Ga7As6Sb in Imm2, neutral As vacancy (site 3 of 3), 28-atom cell
functional: DFT-r2SCAN
average outward displacement of the defect's nearest neighbors: -0.241 angstrom
maximum atomic displacement in the host lattice: 1.009 angstrom

As2CuMg2O8 in P-1, neutral Cu-on-As antisite, 26 atoms per supercell
functional: DFT-r2SCAN
average outward displacement of the defect's nearest neighbors: 0.109 angstrom
maximum atomic displacement in the host lattice: 0.213 angstrom

NaAlP2S6 in Fdd2, neutral Al-on-Na antisite, 40-atom cell
functional: DFT-r2SCAN
average outward displacement of the defect's nearest neighbors: 0.026 angstrom
maximum atomic displacement in the host lattice: 0.058 angstrom

V8GaC4 in P-1, neutral Ga-on-V antisite (site 1 of 4), 26-atom cell
functional: DFT-r2SCAN
average outward displacement of the defect's nearest neighbors: 0.066 angstrom
maximum atomic displacement in the host lattice: 0.099 angstrom

VRu2Zn in Fm-3m, neutral Zn vacancy, 32-atom cell
functional: DFT-r2SCAN
average outward displacement of the defect's nearest neighbors: -0.083 angstrom
maximum atomic displacement in the host lattice: 0.083 angstrom

silicon dioxide in Pmma, neutral missing Si atom (site 1 of 2), 36 atoms per supercell
functional: DFT-HSE06
average outward displacement of the defect's nearest neighbors: -0.045 angstrom
maximum atomic displacement in the host lattice: 0.106 angstrom

SSe3Y4 in Pm-3m, neutral missing S atom, 32 atoms per supercell
functional: DFT-r2SCAN
average outward displacement of the defect's nearest neighbors: 0.092 angstrom
maximum atomic displacement in the host lattice: 0.092 angstrom

Ni3O4 in Cmmm, neutral missing Ni atom (site 2 of 2), 28 atoms per supercell
functional: DFT-r2SCAN
remark: doubtful
average outward displacement of the defect's nearest neighbors: 0.101 angstrom
maximum atomic displacement in the host lattice: 0.130 angstrom

As3GaIn5P3 in Pmm2, neutral missing In atom (site 4 of 5), 24 atoms per supercell
functional: DFT-r2SCAN
average outward displacement of the defect's nearest neighbors: -0.483 angstrom
maximum atomic displacement in the host lattice: 1.255 angstrom

N2H3I3 in P21/m, neutral H vacancy (site 1 of 2), 32-atom cell
functional: HSE06+D3
average outward displacement of the defect's nearest neighbors: 0.094 angstrom
maximum atomic displacement in the host lattice: 0.677 angstrom

AgBi2LiSe4 in P2/m, neutral Ag-on-Bi antisite (site 1 of 2), 32 atoms per supercell
functional: DFT-r2SCAN
average outward displacement of the defect's nearest neighbors: -0.035 angstrom
maximum atomic displacement in the host lattice: 0.186 angstrom

Co4MoPt in F-43m, neutral missing Pt atom, 24 atoms per supercell
functional: DFT-r2SCAN
remark: doubtful
average outward displacement of the defect's nearest neighbors: 0.003 angstrom
maximum atomic displacement in the host lattice: 0.046 angstrom

Cu6LaNi6 in C2/m, neutral missing Ni atom (10-fold site), 26 atoms per supercell
functional: DFT-r2SCAN
average outward displacement of the defect's nearest neighbors: -0.018 angstrom
maximum atomic displacement in the host lattice: 0.112 angstrom

Ag2Al3CuW2 in P4mm, neutral Cu-on-Ag antisite, 32 atoms per supercell
functional: DFT-r2SCAN
average outward displacement of the defect's nearest neighbors: -0.047 angstrom
maximum atomic displacement in the host lattice: 0.059 angstrom

CoMo2Ni in P4/mmm, neutral Co-on-Ni antisite, 32 atoms per supercell
functional: DFT-r2SCAN
average outward displacement of the defect's nearest neighbors: 0.004 angstrom
maximum atomic displacement in the host lattice: 0.035 angstrom

Al8As7Sb in Cm, neutral missing Al atom (site 5 of 8), 32 atoms per supercell
functional: DFT-PBEsol
average outward displacement of the defect's nearest neighbors: -0.183 angstrom
maximum atomic displacement in the host lattice: 0.298 angstrom

Mo2Nb3W in Cmmm, neutral Nb-on-Mo antisite, 24 atoms per supercell
functional: DFT-r2SCAN
average outward displacement of the defect's nearest neighbors: 0.027 angstrom
maximum atomic displacement in the host lattice: 0.029 angstrom

Al3As6In4P in R3m, neutral Al-on-As antisite (site 3 of 6), 42 atoms per supercell
functional: DFT-r2SCAN
average outward displacement of the defect's nearest neighbors: 0.038 angstrom
maximum atomic displacement in the host lattice: 0.198 angstrom

AsNiZn in F-43m, neutral missing As atom, 24 atoms per supercell
functional: DFT-r2SCAN
average outward displacement of the defect's nearest neighbors: 0.116 angstrom
maximum atomic displacement in the host lattice: 0.116 angstrom

Ba2CuO6Te in I4/mmm, neutral missing O atom (5-fold site), 30 atoms per supercell
functional: DFT-PBEsol
average outward displacement of the defect's nearest neighbors: 0.003 angstrom
maximum atomic displacement in the host lattice: 0.107 angstrom

GaSi2Y2 in P4/mbm, neutral Y-on-Ga antisite, 30 atoms per supercell
functional: DFT-r2SCAN
average outward displacement of the defect's nearest neighbors: 0.006 angstrom
maximum atomic displacement in the host lattice: 0.108 angstrom

BNiRh2Sc in P4/mmm, neutral missing Ni atom, 30 atoms per supercell
functional: DFT-r2SCAN
average outward displacement of the defect's nearest neighbors: -0.351 angstrom
maximum atomic displacement in the host lattice: 0.351 angstrom

Cd3S4Zn in Pm, neutral missing S atom (site 6 of 8), 32 atoms per supercell
functional: DFT-r2SCAN
average outward displacement of the defect's nearest neighbors: -0.266 angstrom
maximum atomic displacement in the host lattice: 0.644 angstrom

Ag3Ba2Bi4Y in P-4m2, neutral missing Ag atom (5-fold site), 30 atoms per supercell
functional: DFT-r2SCAN
average outward displacement of the defect's nearest neighbors: -0.120 angstrom
maximum atomic displacement in the host lattice: 0.158 angstrom